Computed values

- InGaZnO4 with an amorphous structure, O atom (bonded to 1 In, 1 Ga and 2 Zn; 2.87 Å from the defect) at an O vacancy (charge +2; the missing O was bonded to 1 In, 1 Ga and 2 Zn; nearest metals Zn at 2.2 Å, Zn at 2.4 Å, In at 2.4 Å, Ga at 3.0 Å and In at 3.6 Å): DFT (r2SCAN) (remark: not checked against measurements; a learned potential made the glass; includes a lasting rearrangement of the glass; without the cell's charged background, about 0.2 eV higher per unit of positive charge; with the core hole its sign may differ) initial-state O 1s binding-energy shift (relative to its element's mean in the defect-free film) 0.97 eV, initial-state O 1s binding-energy shift (relative to the same atom without the defect) 0.62 eV